DFT results

Cd2YSnN (P4/mmm)
functional: HSE06
calculated energy gap: 0.00 eV

Al₂BAs₃ (P3m1, no. 156), +1% isotropic strain within the (0001) plane
functional: HSE06
calculated energy gap: 1.12 eV

Y₂Pt₃AuAl₂ (P3m1, no. 156)
functional: HSE06
calculated energy gap: 0.00 eV

Ti₂Co (I4/mmm, no. 139)
functional: HISS
mean density of states in a window of roughly ±0.2 eV centred on E_F: 0.487 states/eV per atom
electron spin polarization in an energy window around E_F: 24.89 %
largest on-site spin moment: 1.704 μB

SrCaNCl (P3̄m1, no. 164)
functional: PBEsol
formation energy per atom: -1.58 eV/atom

two-layer pseudowollastonite (monocalcium silicate), +2% isotropic strain within the (001) plane
functional: revPBE0
calculated energy gap: 7.38 eV

tribarium diarsenide (P3̄m1, no. 164)
functional: BEEF-vdW
cell volume per atom: 39.1 Å3/atom

InGaF₆ (R3̄, no. 148)
functional: PET-OMAD-S (machine-learned potential)
shear sound speed (polycrystalline): 2.475 km s⁻¹
θ_D from the mean sound velocity: 338.8 K

caesium platinide (Fm3̄m, no. 225)
functional: LAK
calculated energy gap: 1.43 eV

SrSnS₃ (C2/m, no. 12)
functional: HSE06
formation energy per atom: -1.09 eV/atom

Cs₃TaO₂S₂ (Imm2, no. 44)
functional: r2SCAN
remark: doubtful: two programs disagree under PBEsol
lattice parameter c: 7.695 Å

Rb₂CaMgAs₂ (P4̄m2, no. 115)
functional: SOGGA
K_0: 25 GPa